First-principles data

r2SCAN run on Al2CS [Pna21] finished: clamped-ion permittivity ε∞ computed with the r2SCAN functional = 6.01
r2SCAN run on PaTaO5 [C2/c] finished: clamped-ion permittivity ε∞ computed with the r2SCAN functional = 4.97